Computed values

KIBr<sub>2</sub> (R-3m), neutral V<sub>K</sub> center, 28-atom supercell, elemental reference states / LDA (remark: doubtful: it includes the strain energy of another functional's geometry) / defect formation energy 4.4 eV
SmScSi(001) surface (I4/mmm), slab thickness = 7.8 Å / r²SCAN (remark: doubtful: it includes the strain energy of another functional's geometry) / surface energy σ 0.6 J/m^2
K<sub>2</sub>As<sub>3</sub> (Fmmm), neutral V<sub>As</sub> center (site 1 of 2), 30-atom supercell / HSE (remark: doubtful) / computed max. energy gap near E<sub>F</sub> 0.378 eV
La<sub>4</sub>OsRhFe<sub>2</sub>Si<sub>8</sub> (Cm) / r²SCAN / average distance from Os to its 4 nearest neighbors 2.343 Å / average distance from Rh to its 4 nearest neighbors 2.354 Å
Ag3In4Sn (P3m1), Pb substituting for Sn, 1 in 4 / GGA-PBEsol (remark: doubtful) / substitutional energy 0.1 eV
Ru2Co2CuAl5 (P4/mmm), (110) surface, 6.3 Å film / GGA-PBEsol / electronic density of states near the Fermi level (within about 0.2 eV) 0.754 states/eV per atom
cubic PdSe<sub>2</sub>(001) surface, slab thickness = 9.3 Å / MACE-MPA-0 (machine-learned potential) / surface energy σ 0.2 J/m^2
HgPtCl6 (C2/m), sheet, 3 layers / vdW-DF2 / ionization potential (IP) 6.8 eV
TaVSi<sub>2</sub>As<sub>2</sub> (P4mm), neutral Va<sub>Si</sub> center, 24-atom supercell / PBEsol+DMFT / maximum PM-phase persistent d-shell moment 0.317 μB / instantaneous d-shell moment (maximum over sites) 1.850 μB
BiMoN3 (C2/c) / DSH / median energy of optical transitions 4.454 eV
PdCuZnAl(110) surface (F-43m), slab thickness = 10.6 Å / HSE / computed band-gap energy 0.0 eV
Au4AgSn (C2/m), (010) surface, 13.2 Å film / SevenNet-0 (machine-learned potential) / surface energy σ 0.7 J/m^2
SeO<sub>2</sub> (Pmc2<sub>1</sub>) / GW (G0W0@r2SCAN) / median energy of optical transitions 9.479 eV
BaZnTiSe<sub>4</sub>(100) surface (P4/nbm), slab thickness = 16.3 Å / HISS / computed minimum vertical band gap 3.193 eV
NiAs-type NbS(11-20) surface (P6<sub>3</sub>/mmc), slab thickness = 8.1 Å / SG4 (remark: doubtful: it includes the strain energy of another functional's geometry) / surface energy σ 1.4 J/m^2
LaAuGe(11-20) surface (P-6m2), slab thickness = 11.0 Å / r²SCAN / electronic density of states near the Fermi level (within about 0.2 eV) 0.544 states/eV per atom